Computed values

InLaYZn (#216)
functional: r2SCAN
permittivity at 633 nm (ε1): 0.28
permittivity at 633 nm (ε2): 24

Ag4Ge2Sr3 (#12)
functional: r2SCAN
permittivity at 633 nm (ε1): -8.6
permittivity at 633 nm (ε2): 18

Au2PdZr (#59)
functional: r2SCAN
permittivity at 633 nm (ε1): 4.8
permittivity at 633 nm (ε2): 14

AuGaZr2 (#123)
functional: r2SCAN
permittivity at 633 nm (ε1): -3.9
permittivity at 633 nm (ε2): 13

InRu2Sc (#123)
functional: r2SCAN
permittivity at 633 nm (ε1): 3.7
permittivity at 633 nm (ε2): 10

CaLa2Se3 (#71)
functional: r2SCAN+rVV10
permittivity at 633 nm (ε1): 1.4
permittivity at 633 nm (ε2): 2.8

NTi2ZnZr (#123)
functional: r2SCAN
permittivity at 633 nm (ε1): 6.7
permittivity at 633 nm (ε2): 22

CGe2La2Mo2 (#12)
functional: r2SCAN
permittivity at 633 nm (ε1): 7.1
permittivity at 633 nm (ε2): 20

Ag6BaSn2 (#123)
functional: r2SCAN
permittivity at 633 nm (ε1): -6.2
permittivity at 633 nm (ε2): 18

Se5Sr4Y (#87)
functional: r2SCAN+rVV10
permittivity at 633 nm (ε1): 3.2
permittivity at 633 nm (ε2): 0.31

AuCa6IrSr2 (#225)
functional: r2SCAN
permittivity at 633 nm (ε1): -5.8
permittivity at 633 nm (ε2): 7.7

Ga5Rh (#63)
functional: r2SCAN
permittivity at 633 nm (ε1): -1.2
permittivity at 633 nm (ε2): 26